Computed values

[r²SCAN+rVV10//rev-vdW-DF2] surface reaction SiF4* → SiF3* + F* on CsCl-type RuSi (110), Ru/Si-terminated, carrying 3.1 Cl per nm² beforehand, 0.97 nm² of surface per periodic cell (remark: the same calculation in rev-vdW-DF2 missed its lab check on clean surfaces' barriers; DFT didn't follow the whole path; it binds differently on the clean surface): coverage-induced shift of the transition-state energy from its clean-surface value, both relative to the gas phase = -0.17 eV
[r²SCAN+rVV10//rev-vdW-DF2] Si2H6* → SiH3SiH2* + H* on Br-precovered, Si-terminated TaSi2(10-12) (7.9 Br/nm²), 1.53 nm² of surface per periodic cell (remark: the same calculation in rev-vdW-DF2 missed its lab check on clean surfaces' barriers; the layer has a lower arrangement that the search missed; the saddle has no imaginary mode on a rigid slab; the surface itself rearranges; the layer rearranges into a higher form than its reference, and a lower one may exist; may include a further rebuilding of the surface; DFT didn't follow the whole path; it binds differently on the clean surface; the clean surface's value is doubtful): coverage-induced shift of the transition-state energy from its clean-surface value, both relative to the gas phase = 2.09 eV
[RPBE//rev-vdW-DF2] the reaction SiH3CH3* → CH3* + SiH3* on Si-terminated NiSi2(111) precovered with 5.2 CH3 per nm², 1.15 nm² cell (remark: it binds differently on the clean surface): coverage-induced shift of the transition-state energy from its clean-surface value, both relative to the gas phase = 0.62 eV
[RPBE//rev-vdW-DF2] reaction CH3OH* → CH3* + OH* on Ru(0001) precovered with 1.3 cod per nm², 1.59 nm² cell, cod: 1,5-cyclooctadiene (remark: the clean surface's cell may differ in width): coverage-induced shift of the transition-state energy from its clean-surface value, both relative to the gas phase = -0.07 eV
[r²SCAN+rVV10//rev-vdW-DF2] reaction Rh(C2H4)2(Cp)* → Rh(C2H4)2* + (Cp)* on Rh(111) precovered with 3.8 NH per nm², 1.57 nm² of surface per periodic cell (remark: the same calculation in rev-vdW-DF2 missed its lab check on clean surfaces' barriers; the energy of spin polarization is rev-vdW-DF2's; the clean surface's value is doubtful; only an estimate, as no saddle converged; the slab's lower magnetic state isn't used): coverage-induced shift of the transition-state energy from its clean-surface value, both relative to the gas phase = 0.92 eV
[optB88-vdW//rev-vdW-DF2] reaction Rh(CH2CHCH2)(CO)2* → Rh(CH2CHCH2)(CO)* + CO* on Si-terminated MnP-type RhSi(011) (axes b < a < c) precovered with 20.2 Rh per nm², 1.58 nm² of surface per periodic cell (remark: the same calculation in rev-vdW-DF2 missed its lab check on clean surfaces' barriers; the surface itself rearranges; the clean surface's value is doubtful; it binds differently on the clean surface): coverage-induced shift of the transition-state energy from its clean-surface value, both relative to the gas phase = -2.04 eV
[r²SCAN+rVV10//rev-vdW-DF2] reaction Ir(EtCp)(chd)* → Ir(cyclo[C(CHCH3)CHCHCHCH])(chd)* + H* on Ir(111) precovered with 3.7 NH per nm², 1.61 nm² cell, chd: 1,3-cyclohexadiene (remark: the same calculation in rev-vdW-DF2 missed its lab check on clean surfaces' barriers; the layer has a lower arrangement that the search missed; the search may have missed a lower arrangement of the layer; it binds differently on the clean surface): coverage-induced shift of the transition-state energy from its clean-surface value, both relative to the gas phase = 0.97 eV
[optB88-vdW//rev-vdW-DF2] the reaction Al(CH3)2Cl* → Al(CH3)2* + Cl* on Al/Co-terminated CoAl(110) precovered with 6.6 CO per nm², 0.91 nm² cell (remark: the same calculation in rev-vdW-DF2 missed its lab check on clean surfaces' barriers; it binds differently on the clean surface; the clean surface's value is doubtful): coverage-induced shift of the transition-state energy from its clean-surface value, both relative to the gas phase = 1.06 eV
[RPBE//rev-vdW-DF2] the reaction MoBr4* → MoBr3* + Br* on Si-terminated tetragonal MoSi2(112) precovered with 6.5 Br per nm², 1.24 nm² cell (remark: the layer has a lower arrangement that the search missed; the saddle has no imaginary mode on a rigid slab; the surface itself rearranges; the layer rearranges into a higher form than its reference, and a lower one may exist; getting through the layer probably has a higher barrier; it binds differently on the clean surface): coverage-induced shift of the transition-state energy from its clean-surface value, both relative to the gas phase = 5.72 eV
[RPBE//rev-vdW-DF2] reaction AlH3(N(CH3)3)* → AlH3* + N(CH3)3* on Al-terminated Al3Ta(110) precovered with 5.7 I per nm², 1.4 nm² of surface per periodic cell (remark: the surface itself rearranges; the layer rearranges into a higher form than its reference, and a lower one may exist; only an estimate, as no saddle converged; it binds differently on the clean surface): coverage-induced shift of the transition-state energy from its clean-surface value, both relative to the gas phase = 0.90 eV
[rev-vdW-DF2] HCOOH* → CHOH* + O* on Mo(321) precovered with 1.2 C6H6/nm², 1.67 nm² of surface per periodic cell (remark: this method missed its lab check on clean surfaces' barriers; the clean surface's cell may differ in width): coverage-induced shift of the transition-state energy from its clean-surface value, both relative to the gas phase = 0.02 eV
[optB88-vdW//rev-vdW-DF2] AlCl3* dissociating to AlCl2* + Cl* on Al/Sc-terminated Al3Sc(111) at 2.5 Me-amd/nm², 2.03 nm² cell, Me-amd: N,N'-dimethylacetamidinate (remark: the same calculation in rev-vdW-DF2 missed its lab check on clean surfaces' barriers; the saddle has no imaginary mode on a rigid slab; the layer rearranges into a higher form than its reference, and a lower one may exist; the clean surface's cell may differ in width): coverage-induced shift of the transition-state energy from its clean-surface value, both relative to the gas phase = 0.25 eV